Simulation summary

Q: What does r2SCAN+rVV10 give for one Sc atom on a perfect, vacancy-free 1T-TiS2 ML sheet (freestanding) (at the relaxed adatom position) (remark: the spin state depends on the k-mesh)?
A: The Sc magnetic moment (Hirshfeld) is 0.05 μ_B and the total magnetic moment is 2.03 μ_B.